First-principles data

Q: What does WC give for CdCl2-type nickel(II) chloride?
A: The total magnetic moment per atom is 0.67 μB per atom.

Task: estimate the PBE result for MgZnInAl₃O₈ in Cm, no. 8.
Answer: theoretical density 4.558 g cm⁻³, mean nearest-neighbour (NN) spacing 1.928 Å, unit cell dimension a 17.14 Å, b lattice parameter 3.193 Å, c-axis length 5.543 Å and ∠(a, c) of the conventional cell 96.75 degrees